{"compound": "Sc5CP2", "space_group": "Pbam", "method": "r²SCAN", "average Bader charge of Sc [e]": 1.35, "average Bader charge of C [e]": -2.45, "average Bader charge of P [e]": -2.15}
{"compound": "Ca₄Ga₃Ge", "space_group": "#25", "method": "r²SCAN", "average Bader charge of Ca [e]": 1.35, "average Bader charge of Ga [e]": -1.27, "average Bader charge of Ge [e]": -1.61}